At the LDA level, Cs3MnF5 (P4/mmm, #123) (compare: mixture) shows a volume in LDA of 19.50 Å³ per atom, a formation energy in LDA of -2.733 eV per atom and a largest moment on an atom in LDA of 4.02 μB.